tungstic oxide (WO3) (space group P4/nmm), compare: elements | RPBE | electronic band gap from the Hammer–Hansen–Nørskov (RPBE) functional 0.63 eV; vs measured: WO3 (phase not stated): band gap = 2.6 eV (direct)
alpha-ThSi2-type lanthanum digermanide, compare: elements | RPBE | electronic band gap from the Hammer–Hansen–Nørskov (RPBE) functional 0.00 eV; vs measured: band gap = 0 eV (ThSi2 type (tI12), a metal, no gap)
VPt8 (space group I4/mmm), compare: elements | RPBE | electronic band gap from the Hammer–Hansen–Nørskov (RPBE) functional 0.00 eV
CaCu5 (space group P6/mmm), compare: elements | RPBE | electronic band gap from the Hammer–Hansen–Nørskov (RPBE) functional 0.00 eV